## PbLaAlO4 in I4mm
DFT (r2SCAN) results
average electron effective mass: 0.55 m₀

## orthorhombic TiGeO4 in Pmmm, #47, +2% strain along the [100] axis, no transverse cell relaxation
WC results
average electron effective mass: 0.39 m₀

## rhombohedral ordered K0.5Li0.5TaO3 in R3, #146
rSCAN results
average electron effective mass: 2.68 m₀

## tetragonal CdGeO2 in P4/nmm, #129
rev-vdW-DF2 results
average electron effective mass: 0.56 m₀

## monoclinic ordered Hf0.25Ti0.75O2 in C2/m, #12, +1.6% strain along the [001] axis, no transverse cell relaxation
DFT (PBE) results
remark: doubtful
average electron effective mass: 0.99 m₀

## rhombohedral ordered Sc0.5Al0.5N in R3m, #160
WC results
average electron effective mass: 1.76 m₀

## In8TeSSe6 in R3m, -3% biaxial strain in the (0001) plane
r²SCAN+D3(BJ) results
average electron effective mass: 0.15 m₀

## monoclinic ordered Si0.5Ge0.5 in Cm, #8, (001) in-plane biaxial strain of +3%, no out-of-plane cell relaxation
GFN1-xTB (tight binding) results
remark: doubtful: the gap is so narrow that the bands may be inverted
average electron effective mass: 0.27 m₀

## fluorite ZrO2
revPBE results
average electron effective mass: 0.83 m₀

## trigonal Y3Sc2InN6 in P3m1, #156
DFT (PBE) results
average electron effective mass: 0.30 m₀

## trigonal ordered Cd0.125Hg0.125Zn0.75S in P3m1, #156
DFT (PBEsol) results
average electron effective mass: 0.16 m₀

## monoclinic Sc5InN6 in P2/m, #10
DFT (PBE) results
average electron effective mass: 0.27 m₀

## orthorhombic K2MgTiO4 in Pmm2, #25
vdW-DF-C09 results
remark: doubtful
average electron effective mass: 1.40 m₀

## orthorhombic ordered W0.25Mo0.75S2 in Pmm2, #25, (010) in-plane biaxial strain of +3%, no out-of-plane cell relaxation
rev-vdW-DF2 results
average electron effective mass: 0.61 m₀

## rhombohedral CuSbF4 in R-3m, #166
DFT (LDA) results
average electron effective mass: 0.94 m₀

## monoclinic ZrGeSi4O12 in C2, #5
DFT (PBEsol) results
average electron effective mass: 0.63 m₀